Computed values

| compound | space group | case | functional | Bader charge on Nb for defect charge state q = +2 [e] | Bader charge on Nb for defect charge state q = +1 [e] | Bader charge on Nb for defect charge state q = 0 [e] | Bader charge on Nb for defect charge state q = -1 [e] |
|---|---|---|---|---|---|---|---|
| GaAl7N8 | Cm | Nb on Ga's site, an ordered alloy | r2SCAN | 2.42 | 2.09 | 1.73 | 1.30 |